According to MACE-MPA-0 (machine-learned potential), GaBAl6N4As4 (P1, no. 1) (remark: doubtful: it relaxed to a cell whose proportions differ from the given one's by over 8%) has a bulk modulus B0 of 109 GPa. At the PBEsol level, CdHgSe2 (Cm, no. 8) shows a bulk modulus B0 of 52 GPa. According to PBEsol, YNbN2O (Pmc21, no. 26) has a bulk modulus B0 of 177 GPa. At the rigid-ion Morse (force field) level, MgZn5GeO8 (Immm, no. 71) shows a bulk modulus B0 of 160 GPa. At the PBEsol level, CoNi5Cu4 (P4/mmm) shows a bulk modulus B0 of 206 GPa. According to EAM (force field), Cu2Ag2Al3 (P1) has a bulk modulus B0 of 122 GPa. According to PET-MAD-S 1.6 (machine-learned potential), V3W3N4 (P4mm) has a bulk modulus B0 of 289 GPa. According to MACE-MPA-0 (machine-learned potential), Y3NpH8 (Pm-3m, no. 221) (remark: not the ground state) has a bulk modulus B0 of 86 GPa. According to PET-MAD-S 1.6 (machine-learned potential), NbSnPb (Cc, no. 9) has a bulk modulus B0 of 86 GPa. According to r2SCAN, Sr3MgIn2 (P2/m, no. 10) has a bulk modulus B0 of 27 GPa. At the PBEsol level, CuAl4 (R-3m, no. 166) shows a bulk modulus B0 of 95 GPa. According to PBEsol, Al3GaS6 (Cm, no. 8) has a bulk modulus B0 of 31 GPa. At the PET-OMat-S (machine-learned potential) level, Mn4Fe4Co (I4/mmm, no. 139) shows a bulk modulus B0 of 171 GPa. At the MACE-MPA-0 (machine-learned potential) level, Co3Pd4Ni (P-6m2, no. 187) shows a bulk modulus B0 of 172 GPa. At the rigid-ion Morse (force field) level, Ba2SrCaO4 (P4/mmm, no. 123) shows a bulk modulus B0 of 67 GPa. At the PBEsol level, NbMo4 (I4/m) shows a bulk modulus B0 of 261 GPa.